Computed values

| compound | system | theory | remark | substitution energy [eV] |
|---|---|---|---|---|
| purple gold (AuAl2) | Hf replacing Au, on 1 of 16 sublattice sites | HSE06 | doubtful | 2.94 |
| rhombohedral perovskite BiAlO3 | Ca replacing Bi, on 1 of 8 sublattice sites | r2SCAN | - | -3.07 |